FeSi (C2/m, monoclinic) by r2SCAN meta-GGA => largest atomic moment 1.86 μB, magnetisation 0.70 T, size of the spin polarisation at Fermi level 15 %, lead of parallel spins over the best other order 13 meV per magnetic atom; vs measured: FeSi (phase not stated): saturation moment per atom = 0.1 μB (5 K, disordered alloy, per Fe atom, magnetisation measurements)
TiPtGa (P6₃/mmc, hexagonal) by r2SCAN meta-GGA => largest atomic moment 0.42 μB, magnetisation 0.00 T, size of the spin polarisation at Fermi level 0.00 %, lead of parallel spins over the best other order -5 meV per magnetic atom